Computed values

When thermal ALD growth of Mo on the Mo(321) surface by alternating (C5H5)2MoH2 and N<sub>2</sub>H<sub>4</sub> pulses (doses: 10 Pa for 2 s then 100 Pa for 10 s, with 5 s purges) is calculated with a mean-field microkinetic model on RPBE//rev-vdW-DF2 (worse than guessing on published processes) (remark: this model missed its lab check; every site acts as a step edge in the model; the precursor already loosens a ligand as it lands; the model has no sink for the precursor's carbon, so any that stays limits growth; saturation is unsure, as dense layers rebuild the surface; no growth of Mo, with solid Mo2C favoured; that may be false, as this functional puts deposition too far uphill), the net areal density of Mo atoms added per cycle at 100 °C is 0.00 atoms/nm² and the net areal density of Mo atoms added per cycle at 400 °C is 0.013 atoms/nm².
When MoO<sub>2</sub>Br<sub>2</sub>/SiH<sub>2</sub>I<sub>2</sub> thermal ALD of MoSi<sub>2</sub> (MoO<sub>2</sub>Br<sub>2</sub> dosed first) on Si-terminated t-MoSi<sub>2</sub>(112) (t = tetragonal) (doses: 10 Pa for 2 s then 100 Pa for 10 s, with 5 s purges) is calculated with a mean-field microkinetic model on optB88-vdW//rev-vdW-DF2 (worse than guessing on published processes) (remark: this model missed its lab check; some by-products' volatility is assumed; saturation is unsure, as dense layers rebuild the surface; no growth of MoSi2, with solid SiO2 favoured; that may be false, as this functional puts deposition too far uphill; not yet steady), the net areal density of Mo atoms added per cycle at 200 °C is 0.00 atoms/nm², the net areal density of Si atoms added per cycle at 200 °C is 0.00 atoms/nm², the net areal density of Mo atoms added per cycle at 300 °C is 0.00 atoms/nm² and the net areal density of Si atoms added per cycle at 300 °C is 0.055 atoms/nm².
When thermally activated (plasma-free) ALD of Mo<sub>3</sub>Si on Mo<sub>3</sub>Si(110) with Si termination, half-cycles in the order MoF<sub>5</sub>, SiH<sub>2</sub>Cl<sub>2</sub> (doses: 10 Pa for 2 s then 100 Pa for 10 s, with 5 s purges) is calculated with a mean-field microkinetic model on r2SCAN+rVV10//rev-vdW-DF2 (worse than guessing on published processes) (remark: this model missed its lab check; growth from the precursor alone may be false; some by-products' volatility is assumed; saturation is unsure, as dense layers rebuild the surface; no growth of Mo3Si; that may be false, as this functional puts deposition too far uphill), the net areal density of Mo atoms added per cycle at 100 °C is 0.083 atoms/nm² and the net areal density of Si atoms added per cycle at 100 °C is 0.17 atoms/nm².